Simulation summary

crystal  space group  system  theory  remark  result  experiment
wolframite-type MgMoO4  -  -  TPSS  doubtful  hole eff. mass (directional harmonic avg.) 3.086 m₀  -
C20H10N2  P-1  pressure: 4.5 GPa  rVV10  doubtful: the cell isn't fully relaxed  hole eff. mass (directional harmonic avg.) 2.340 m₀  -
HgSe  P3_221  uniaxial [1-100] strain of +2.4%, laterally clamped  TASK  -  hole eff. mass (directional harmonic avg.) 1.405 m₀  unstrained HgSe (zinc blende, F-43m): hole mass = 0.78 m_e
C8H8O2S2  P-1  -  r²SCAN+D3(BJ)  doubtful  hole eff. mass (directional harmonic avg.) 3.114 m₀  -
GeSc4STe6  P-3m1  -  r²SCAN+rVV10  doubtful: the gap is so narrow that the bands may be inverted  hole eff. mass (directional harmonic avg.) 0.377 m₀  -
TaNiGa  F-43m  -  PBEsol  doubtful: the gap is so narrow that the bands may be inverted  hole eff. mass (directional harmonic avg.) 0.172 m₀  -
Cs2BaCd2Te4  C2/m  -  TASK  doubtful  hole eff. mass (directional harmonic avg.) 0.913 m₀  -
Cs2AuP  Cmcm  -  MS2  -  hole eff. mass (directional harmonic avg.) 0.885 m₀  -
C4S6  P2_1/c  -3% (010) biaxial strain, out-of-plane dimension fixed  r²SCAN+D3(BJ)  -  hole eff. mass (directional harmonic avg.) 1.625 m₀  -
Pb2AlNbO6  Fm-3m  -  revTPSS  -  hole eff. mass (directional harmonic avg.) 0.424 m₀  -
C2H8CdI2N4Te2  P21/c  -  rVV10  -  hole eff. mass (directional harmonic avg.) 2.127 m₀  -
Mg2CdZnO4  P3m1  biaxially strained by +2.4% in the (0001) plane  PBEsol  -  hole eff. mass (directional harmonic avg.) 0.919 m₀; ΔE vs. the undeformed cell 6.314 meV/atom; mean biaxial stress (tension positive) 3.171 GPa  -